First-principles data

formula & case & functional & result \\
\hline
gaseous SiH3(NSi2H6) & NSi2H6: disilylamido & PBE0-D3(BJ) & dipole moment 0.00 D; orbital energy of the HOMO -7.68 eV; calculated E$_{gap}$ (HOMO-LUMO) 7.14 eV; zero-point correction 214.9 kJ mol⁻¹; S⦵(298 K) 361 J/(mol K); harmonic wavenumber of the strongest infrared band 938 cm^-1 \\
an isolated pair of neutral P and Cs atoms & lowest electronic state found, positive if the Cs end is positive & scalar-relativistic r2SCAN & dipole moment at a separation of 0.25 Å 1.42 D; dipole moment at a separation of 0.3 Å 0.79 D; dipole moment at a separation of 0.35 Å -4.05 D; dipole moment at a separation of 0.4 Å -3.71 D; dipole moment at a separation of 0.45 Å -3.26 D; dipole moment at a separation of 0.5 Å -2.59 D \\
gaseous Si(OCH3)2(CH2CH2CH3)(Si(OSiH3)3) & - & ωB97X-D3(BJ) & dipole moment 1.90 D \\
gaseous NiF(OH) & name: fluoro(hydroxo)nickel & ωB97M-V without VV10//ωB97X-D3(BJ) & dipole moment 2.30 D \\
gaseous SiH2ClI & name: chloroiodosilane & ωB97M-V without VV10//ωB97X-D3(BJ) & dipole moment 1.01 D \\
gaseous B(SiMe3)Cl2 & name: dichloro(trimethylsilyl)borane & ωB97M-V without VV10//ωB97X-D3(BJ) & dipole moment 1.50 D \\
gaseous (SiMeCl2)2 & name: 1,1,2,2-tetrachloro-1,2-dimethyldisilane & ωB97M-V without VV10//ωB97X-D3(BJ) & dipole moment 0.00 D; α$_{iso}$ (static, electronic) 19.4 Å³ \\
gaseous Sc(CH3)Cp2 & - & ωB97X-D3(BJ) & dipole moment 1.49 D \\
isolated He⁰–Ni⁰ atom pair & lowest state found, positive when the dipole vector (− to +) points toward Ni & scalar-relativistic r2SCAN & dipole moment at a separation of 0.25 Å 1.38 D; dipole moment at a separation of 0.3 Å 1.54 D; dipole moment at a separation of 0.35 Å 1.71 D; dipole moment at a separation of 0.4 Å 1.87 D; dipole moment at a separation of 0.45 Å 2.00 D; dipole moment at a separation of 0.5 Å 2.08 D \\
gaseous Al(C2H5)Cl2 & - & ωB97X-D3(BJ) & dipole moment 2.18 D \\
gaseous IrO2I & name: iododioxoiridium & ωB97M-V without VV10//ωB97X-D3(BJ) & dipole moment 0.51 D \\
isolated Cr⁰–Pb⁰ atom pair & lowest state found, positive when the dipole vector (− to +) points toward Pb & scalar-relativistic r2SCAN & dipole moment at a separation of 0.7 Å -2.05 D; dipole moment at a separation of 0.8 Å -1.82 D; dipole moment at a separation of 0.9 Å -2.17 D; dipole moment at a separation of 1 Å -3.34 D; dipole moment at a separation of 1.1 Å -4.48 D; dipole moment at a separation of 1.2 Å -1.08 D \\